{"compound": "GaCuFeCr", "space_group": "P4mm", "method": "GGA-PBE", "net magnetic moment μ [Bohr magnetons per atom]": 0.00}
{"compound": "CuFe5Se6", "space_group": "R-3", "method": "GGA-PBE", "net magnetic moment μ [Bohr magnetons per atom]": 0.82}
{"compound": "CoFe", "space_group": "R-3m", "observed": "CoFe (phase not stated): saturation moment per atom 2.4 μB (293 K)", "method": "r²SCAN", "net magnetic moment μ [Bohr magnetons per atom]": 2.35}
{"compound": "CrN", "space_group": "Fm-3m", "system": "same cell size and shape as NbN", "method": "DFT-LDA", "net magnetic moment μ [Bohr magnetons per atom]": 1.33}
{"compound": "CeTe3", "system": "2D sheet", "method": "MS2", "remark": "doubtful", "net magnetic moment μ [Bohr magnetons per atom]": 0.20}
{"compound": "α-VSO5", "space_group": "P4/n", "system": "FM", "method": "r²SCAN+rVV10", "net magnetic moment μ [Bohr magnetons per atom]": 0.14}
{"compound": "Cr2TaNbO8", "space_group": "Imm2", "method": "SCAN", "net magnetic moment μ [Bohr magnetons per atom]": 0.50}
{"compound": "Sr2RhO4", "space_group": "I4/mmm", "system": "at 5 GPa", "method": "GGA-PBE", "net magnetic moment μ [Bohr magnetons per atom]": 0.11}